Computed values

compound	space group	case	functional	result
orthorhombic LaZr<sub>2</sub>Sn (0 0 1) surface	#63	4.4 Å film	AM05	average DOS within approximately ±0.2 eV of the Fermi level 1.025 states/eV per atom
tetragonal Ta<sub>6</sub>Mo	#139	-	optPBE-vdW	calculated bandgap 0.00 eV
triclinic Li6CuB4O10	P1, triclinic	-	r2SCAN meta-GGA	maximum atom-resolved spin moment 0.680 μ_B
monoclinic RbTaSBr<sub>4</sub>	#5	neutral Va<sub>Br</sub> defect (3-fold site), 28-atom cell, from the pure elements	SevenNet-l3i5+D3(BJ) (machine-learned potential)	formation energy E<sub>f</sub> 2.03 eV